| Compound | Space group | System | Method | Remark | Result |
|---|---|---|---|---|---|
| monoclinic HfO2 | P21/c | Zr on Hf's site next to a vacancy of O, on the O site with 4 Hf neighbours at a mean 2.20 Å, net spin 0 μB at charge 0 and 1 μB at charge -1 | HISS | the host also self-traps holes; such values missed their lab check | emission width at 0 K (hole capture at charge -1) 0.50 eV |
| c-Si | - | hydrogen–gold defect pair ($\mathrm{H_{i}}$–$\mathrm{Au_{Si}}$), M$_{tot}$ = 1 μ_B at q = -1, M$_{tot}$ = 0 μ_B at q = -2 | r2SCAN meta-GGA | one charge would lose its carrier to a band; such values missed their lab check | emission width at 0 K (hole capture at charge -2) 0.05 eV |
| wurtzite GaN | - | vacancy–tin defect pair ($\mathrm{v_{Ga}}$–$\mathrm{Sn_{Ga}}$), M$_{tot}$ = 2 μ_B at q = 0, M$_{tot}$ = 1 μ_B at q = -1 | HSE06 hybrid DFT | such values missed their lab check | emission width at 0 K (hole capture at charge -1) 0.38 eV |
| β-Si$_3$N$_4$ | - | interstitial carbon ($\mathrm{C_{i}}$), M$_{tot}$ = 0 μ_B at q = +4, M$_{tot}$ = 1 μ_B at q = +3 | r2SCAN meta-GGA | a lower electronic state was found; an unsure charge correction; one charge would lose its carrier to a band; such values missed their lab check | emission width at 0 K (electron capture at charge +4) 0.62 eV |